DFT results

- silver iron fluoride AgFeF4 [No. 65], uniaxially strained by -1.5% along [100]: HSE03 calculated electronic band gap 1.86 eV
- β-trisilicon tetranitride: HSE06+D3(BJ) calculated electronic band gap 5.69 eV [expt.: Si3N4 (amorphous): band gap = 5.0 eV (298 K)]
- Si3C2Ge [No. 156], 2 GPa: MS2 calculated electronic band gap 0.00 eV
- hafnium(IV) sulfide, 2D sheet: HSE06 calculated electronic band gap 2.01 eV
- TiSiC2 [P63mc]: PBEsol calculated electronic band gap 1.13 eV
- GeSiP2O [No. 9]: B3LYP calculated electronic band gap 2.38 eV
- Hf3CN2 [No. 65]: r²SCAN+rVV10 calculated electronic band gap 0.00 eV
- ditantalum pentoxide [No. 65]: PBE0+D3(BJ) calculated electronic band gap 4.35 eV [expt.: Ta2O5 (phase not stated): band gap = 3.9 eV]
- Mn-Co-Pt-Pd compound MnCoPtPd [No. 25], uniaxially strained by -1% along [100]: PBEsol calculated electronic band gap 0.00 eV
- hafnium rhenium silicide HfReSi [No. 189]: PBEsol calculated electronic band gap 0.00 eV
- KCsSiF6 [No. 216], uniaxially strained by +1.5% along [110]: LDA calculated electronic band gap 6.87 eV
- tin zinc telluride Sn2ZnTe3 [No. 164]: PBE calculated electronic band gap 0.00 eV